First-principles data

With harmonic transition-state theory on RPBE//rev-vdW-DF2, we obtain for the reaction CHCHCCH* → CHCHC* + CH* on Rh(211) a decadic logarithm of the forward rate coefficient in s⁻¹ at 200 °C of 6.8, a decadic logarithm of the forward rate coefficient in s⁻¹ at 300 °C of 7.8, a decadic logarithm of the forward rate coefficient in s⁻¹ at 400 °C of 8.6 and a log₁₀(k_−1/s⁻¹), reverse step, per site with θ = 1 for each reacting adsorbate, T = 300 °C of 2.1.
With harmonic transition-state theory on RPBE//rev-vdW-DF2, we obtain for the reaction SiBrCl* → SiBr* + Cl* on Si-terminated C49-TiSi2(021) (axes a < c < b) a decadic logarithm of the forward rate coefficient in s⁻¹ at 200 °C of 5.5, a decadic logarithm of the forward rate coefficient in s⁻¹ at 300 °C of 6.7, a decadic logarithm of the forward rate coefficient in s⁻¹ at 400 °C of 7.5 and a log₁₀(k_−1/s⁻¹), reverse step, per site with θ = 1 for each reacting adsorbate, T = 300 °C of 1.7.
With harmonic transition-state theory on RPBE//rev-vdW-DF2, we obtain for the reaction CH2CH* → CH2* + CH* on Si-terminated Mo3Si(110) a decadic logarithm of the forward rate coefficient in s⁻¹ at 200 °C of 0.4, a decadic logarithm of the forward rate coefficient in s⁻¹ at 300 °C of 2.6, a decadic logarithm of the forward rate coefficient in s⁻¹ at 400 °C of 4.1 and a log₁₀(k_−1/s⁻¹), reverse step, per site with θ = 1 for each reacting adsorbate, T = 300 °C of 5.5.
With harmonic transition-state theory on r2SCAN+rVV10//rev-vdW-DF2, we obtain for CH2C(O)CHC(CH2)O(a) → CH2C(O)CHCO(a) + CH2(a) on the nickel (111) surface (remark: the same calculation in rev-vdW-DF2 missed its lab check on barriers) a decadic logarithm of the forward rate coefficient in s⁻¹ at 200 °C of 3.2, a decadic logarithm of the forward rate coefficient in s⁻¹ at 300 °C of 5.1, a decadic logarithm of the forward rate coefficient in s⁻¹ at 400 °C of 6.4 and a log₁₀(k_−1/s⁻¹), reverse step, per site with θ = 1 for each reacting adsorbate, T = 300 °C of 7.6.
Calculations on the reaction Si(CH3)(OC(CH3)(CHC(CH3)(O)))* → acac* + SiCH3* on Cu(111) (acac: acetylacetonate) with harmonic transition-state theory on r2SCAN+rVV10//rev-vdW-DF2 (remark: the same calculation in rev-vdW-DF2 missed its lab check on barriers) yield a decadic logarithm of the forward rate coefficient in s⁻¹ at 200 °C of 6.1, a decadic logarithm of the forward rate coefficient in s⁻¹ at 300 °C of 7.2, a decadic logarithm of the forward rate coefficient in s⁻¹ at 400 °C of 8.0 and a log₁₀(k_−1/s⁻¹), reverse step, per site with θ = 1 for each reacting adsorbate, T = 300 °C of 9.9.
Calculations on the reaction Ru(Cp)* → Ru* + (Cp)* on Ru(10-15) with harmonic transition-state theory on rev-vdW-DF2 (remark: this method missed its lab check on barriers) yield a decadic logarithm of the forward rate coefficient in s⁻¹ at 200 °C of 2.7, a decadic logarithm of the forward rate coefficient in s⁻¹ at 300 °C of 4.6, a decadic logarithm of the forward rate coefficient in s⁻¹ at 400 °C of 5.9 and a log₁₀(k_−1/s⁻¹), reverse step, per site with θ = 1 for each reacting adsorbate, T = 300 °C of 6.8.
With harmonic transition-state theory on rev-vdW-DF2, we obtain for the CH3CH(CH2)CH3 detachment step on Al–Sc-terminated Al3Sc(111) (Al(CH3CH(CH2)CH3)2(acac)* → Al(CH3CH(CH2)CH3)(acac)* + CH3CH(CH2)CH3*) (acac: acetylacetonate) (remark: this method missed its lab check on barriers) a decadic logarithm of the forward rate coefficient in s⁻¹ at 200 °C of 1.4, a decadic logarithm of the forward rate coefficient in s⁻¹ at 300 °C of 3.5, a decadic logarithm of the forward rate coefficient in s⁻¹ at 400 °C of 5.0, a log₁₀(k_−1/s⁻¹), reverse step, per site with θ = 1 for each reacting adsorbate, T = 300 °C of 0.3 and a log10 of the reactive sticking coefficient at 300 °C of -3.0.
With harmonic transition-state theory on r2SCAN+rVV10//rev-vdW-DF2, we obtain for CH3NCH* → CH3N* + CH* on Al-terminated θ-CuAl2(001) (remark: the same calculation in rev-vdW-DF2 missed its lab check on barriers) a decadic logarithm of the forward rate coefficient in s⁻¹ at 200 °C of 1.0, a decadic logarithm of the forward rate coefficient in s⁻¹ at 300 °C of 3.1, a decadic logarithm of the forward rate coefficient in s⁻¹ at 400 °C of 4.6 and a log₁₀(k_−1/s⁻¹), reverse step, per site with θ = 1 for each reacting adsorbate, T = 300 °C of -8.8.
Calculations on the reaction cyclo[CCHCH(O)CHCH]* → CHCH(O)CHCHC* on W(110) with harmonic transition-state theory on RPBE//rev-vdW-DF2 yield a decadic logarithm of the forward rate coefficient in s⁻¹ at 200 °C of 8.4, a decadic logarithm of the forward rate coefficient in s⁻¹ at 300 °C of 9.2, a decadic logarithm of the forward rate coefficient in s⁻¹ at 400 °C of 9.8 and a log10(k_−1/s⁻¹), reverse step, T = 300 °C of 4.4.
Calculations on H elimination from adsorbed cyclo[C(CH2CH3)CH2CH2CH2CH2] to adsorbed cyclo[C(CH2CH3)CH2CH2CH2CH] plus adsorbed H on the Si-terminated CoSi2(111) surface with harmonic transition-state theory on rev-vdW-DF2 (remark: this method missed its lab check on barriers) yield a decadic logarithm of the forward rate coefficient in s⁻¹ at 200 °C of 4.0, a decadic logarithm of the forward rate coefficient in s⁻¹ at 300 °C of 5.7, a decadic logarithm of the forward rate coefficient in s⁻¹ at 400 °C of 6.9 and a log₁₀(k_−1/s⁻¹), reverse step, per site with θ = 1 for each reacting adsorbate, T = 300 °C of 5.8.
Calculations on the elementary step MoO2Br2* → MoOBr2* + O* on Br-covered Mo(110) with 3.6 preadsorbed Br atoms per nm² (in-plane cell area 1.12 nm²) with harmonic transition-state theory on RPBE//rev-vdW-DF2 (remark: the layer rearranges into a higher form than its reference, and a lower one may exist; it may split as it lands; may be too fast, as any rise to the separated fragments isn't counted) yield a decadic logarithm of the forward rate coefficient in s⁻¹ at 200 °C of 6.5, a decadic logarithm of the forward rate coefficient in s⁻¹ at 300 °C of 7.6 and a decadic logarithm of the forward rate coefficient in s⁻¹ at 400 °C of 8.4.
With harmonic transition-state theory on rev-vdW-DF2, we obtain for the H-transfer step from adsorbed CH3CH(CH2)NC(CH3)NCH(CH3)CH3 to the Co(0001) surface, CH3CH(CH2)NC(CH3)NCH(CH3)CH3* → CH3CH(CH)NC(CH3)NCH(CH3)CH3* + H* (remark: this method missed its lab check on barriers) a decadic logarithm of the forward rate coefficient in s⁻¹ at 200 °C of 8.9, a decadic logarithm of the forward rate coefficient in s⁻¹ at 300 °C of 9.7, a decadic logarithm of the forward rate coefficient in s⁻¹ at 400 °C of 10.3 and a log₁₀(k_−1/s⁻¹), reverse step, per site with θ = 1 for each reacting adsorbate, T = 300 °C of 7.8.
With harmonic transition-state theory on r2SCAN+rVV10//rev-vdW-DF2, we obtain for the step from Ir(CH2CHCH2)* + H* to Ir* + CH3CHCH2* on the IrSi(011) slab terminated by silicon (axes chosen so that c > a > b) (remark: the same calculation in rev-vdW-DF2 missed its lab check on barriers; the saddle is only one stage's, and another may be higher; the barrier may be far too high, as the path may not begin at the reactant's lowest pose; DFT didn't follow the whole path) a log₁₀(k1/s⁻¹), forward step, per site with θ = 1 for each adsorbed reactant, T = 200 °C of -10.0, a log₁₀(k1/s⁻¹), forward step, per site with θ = 1 for each adsorbed reactant, T = 300 °C of -5.9, a log₁₀(k1/s⁻¹), forward step, per site with θ = 1 for each adsorbed reactant, T = 400 °C of -3.1 and a log₁₀(k_−1/s⁻¹), reverse step, per site with θ = 1 for each reacting adsorbate, T = 300 °C of 5.1.
With harmonic transition-state theory on r2SCAN+rVV10//rev-vdW-DF2, we obtain for the dissociation of adsorbed AlH3(N(CH3)3) into adsorbed AlH3 and adsorbed N(CH3)3 on Al-terminated Al3Ta(110) (remark: the same calculation in rev-vdW-DF2 missed its lab check on barriers) a decadic logarithm of the forward rate coefficient in s⁻¹ at 200 °C of 6.0, a decadic logarithm of the forward rate coefficient in s⁻¹ at 300 °C of 7.3, a decadic logarithm of the forward rate coefficient in s⁻¹ at 400 °C of 8.1, a log₁₀(k_−1/s⁻¹), reverse step, per site with θ = 1 for each reacting adsorbate, T = 300 °C of 5.3 and a log10 of the reactive sticking coefficient at 300 °C of 0.0.
With harmonic transition-state theory on rev-vdW-DF2, we obtain for Co/Si-terminated CoSi(100): SiCl2OC(CH3)(CHC(CH3)(O))* -> acac* + SiCl2* (acac: acetylacetonate) (remark: this method missed its lab check on barriers) a decadic logarithm of the forward rate coefficient in s⁻¹ at 200 °C of 6.7, a decadic logarithm of the forward rate coefficient in s⁻¹ at 300 °C of 7.8, a decadic logarithm of the forward rate coefficient in s⁻¹ at 400 °C of 8.7 and a log₁₀(k_−1/s⁻¹), reverse step, per site with θ = 1 for each reacting adsorbate, T = 300 °C of 12.4.
With harmonic transition-state theory on rev-vdW-DF2, we obtain for scission of chemisorbed RuH2(PF3)3 into adsorbed RuH(PF3)3 and adsorbed H on CsCl-type RuSi(110) with Ru/Si termination (remark: this method missed its lab check on barriers) a decadic logarithm of the forward rate coefficient in s⁻¹ at 200 °C of 9.7, a decadic logarithm of the forward rate coefficient in s⁻¹ at 300 °C of 10.3, a decadic logarithm of the forward rate coefficient in s⁻¹ at 400 °C of 10.8 and a log₁₀(k_−1/s⁻¹), reverse step, per site with θ = 1 for each reacting adsorbate, T = 300 °C of 7.5.
Calculations on the decomposition of adsorbed Al(acac)I into adsorbed AlI and adsorbed acetylacetonate on CoAl(110) with Al/Co termination (acac: acetylacetonate) with harmonic transition-state theory on rev-vdW-DF2 (remark: this method missed its lab check on barriers; a pose with a barely broken bond is lower; the saddle has no imaginary mode on a rigid slab; DFT didn't follow the whole path) yield a decadic logarithm of the forward rate coefficient in s⁻¹ at 200 °C of 1.9, a decadic logarithm of the forward rate coefficient in s⁻¹ at 300 °C of 3.5 and a decadic logarithm of the forward rate coefficient in s⁻¹ at 400 °C of 4.6.
With harmonic transition-state theory on r2SCAN+rVV10//rev-vdW-DF2, we obtain for the reaction Ni(CH2CHCH2)(Cp)* → Ni(CH2CHCH)(Cp)* + H* on Al/Ni-terminated NiAl(110) precovered with 2.1 CH2CHCH2 per nm² (in-plane cell area 0.94 nm²) (remark: the same calculation in rev-vdW-DF2 missed its lab check on clean surfaces' barriers; may be too fast, as any rise to the separated fragments isn't counted) a decadic logarithm of the forward rate coefficient in s⁻¹ at 200 °C of 0.7, a decadic logarithm of the forward rate coefficient in s⁻¹ at 300 °C of 2.8, a decadic logarithm of the forward rate coefficient in s⁻¹ at 400 °C of 4.3 and a log10(sr) at 300 °C, with sr the reactive sticking coefficient without blocking by the layer of -8.1.
With harmonic transition-state theory on optB88-vdW//rev-vdW-DF2, we obtain for the H-transfer step from adsorbed CH3CHC(O)CHCCC to the Ir(211) surface, CH3CHC(O)CHCCC* → CH2CHC(O)CHCCC* + H* (remark: the same calculation in rev-vdW-DF2 missed its lab check on barriers) a decadic logarithm of the forward rate coefficient in s⁻¹ at 200 °C of 7.0, a decadic logarithm of the forward rate coefficient in s⁻¹ at 300 °C of 8.0, a decadic logarithm of the forward rate coefficient in s⁻¹ at 400 °C of 8.7 and a log₁₀(k_−1/s⁻¹), reverse step, per site with θ = 1 for each reacting adsorbate, T = 300 °C of 3.7.
With harmonic transition-state theory on optB88-vdW//rev-vdW-DF2, we obtain for the reaction Ti(NH3)I4* → Ti(NH2)(HI)I3* on N/Ti-terminated TiN(100) (remark: the same calculation in rev-vdW-DF2 missed its lab check on barriers; further bonds break past the saddle) a decadic logarithm of the forward rate coefficient in s⁻¹ at 200 °C of -8.4, a decadic logarithm of the forward rate coefficient in s⁻¹ at 300 °C of -4.6 and a decadic logarithm of the forward rate coefficient in s⁻¹ at 400 °C of -1.8.
Calculations on the reaction Rh(Me-amd)* → Rh(CH3NC(CH2)NCH3)* + H* on Si-terminated MnP-type RhSi(011) (axes b < a < c) (Me-amd: N,N'-dimethylacetamidinate) with harmonic transition-state theory on RPBE//rev-vdW-DF2 yield a decadic logarithm of the forward rate coefficient in s⁻¹ at 200 °C of -4.0, a decadic logarithm of the forward rate coefficient in s⁻¹ at 300 °C of -1.2, a decadic logarithm of the forward rate coefficient in s⁻¹ at 400 °C of 0.7 and a log₁₀(k_−1/s⁻¹), reverse step, per site with θ = 1 for each reacting adsorbate, T = 300 °C of 3.0.
With harmonic transition-state theory on rev-vdW-DF2, we obtain for the reaction MoF6* + H* → MoF5* + HF* on Si-terminated tetragonal MoSi2(112) (remark: this method missed its lab check on barriers; a much lower path may exist; only an estimate, as no saddle converged; further bonds break past the saddle) a log₁₀(k1/s⁻¹), forward step, per site with θ = 1 for each adsorbed reactant, T = 200 °C of -10.7, a log₁₀(k1/s⁻¹), forward step, per site with θ = 1 for each adsorbed reactant, T = 300 °C of -6.4, a log₁₀(k1/s⁻¹), forward step, per site with θ = 1 for each adsorbed reactant, T = 400 °C of -3.4 and a log₁₀(k_−1/s⁻¹), reverse step, per site with θ = 1 for each reacting adsorbate, T = 300 °C of 0.3.
With harmonic transition-state theory on optB88-vdW//rev-vdW-DF2, we obtain for CH3NC* ⟶ CH2NC* + H* at the Ni-terminated (100) facet of δ-phase Ni2Si (lattice constants b < a < c) (remark: the same calculation in rev-vdW-DF2 missed its lab check on barriers) a decadic logarithm of the forward rate coefficient in s⁻¹ at 200 °C of 2.7, a decadic logarithm of the forward rate coefficient in s⁻¹ at 300 °C of 4.4, a decadic logarithm of the forward rate coefficient in s⁻¹ at 400 °C of 5.6 and a log₁₀(k_−1/s⁻¹), reverse step, per site with θ = 1 for each reacting adsorbate, T = 300 °C of 8.7.
With harmonic transition-state theory on r2SCAN+rVV10//rev-vdW-DF2, we obtain for the reaction AlH2(Cp)* → AlH(Cp)* + H* on Al-terminated Al3Ti(110) (remark: the same calculation in rev-vdW-DF2 missed its lab check on barriers) a decadic logarithm of the forward rate coefficient in s⁻¹ at 200 °C of 8.5, a decadic logarithm of the forward rate coefficient in s⁻¹ at 300 °C of 9.4, a decadic logarithm of the forward rate coefficient in s⁻¹ at 400 °C of 10.1, a log₁₀(k_−1/s⁻¹), reverse step, per site with θ = 1 for each reacting adsorbate, T = 300 °C of 10.1 and a log10 of the reactive sticking coefficient at 300 °C of 0.0.